Simulation summary

ordered Ba0.5Sr0.5CdF4 (Cm, #8)
functional: PBEsol
remark: doubtful: the cell and its end members may not have kept one structure
energy of mixing from BaCdF4 and SrCdF4 in the Cmc21 structure: 3.183 meV/atom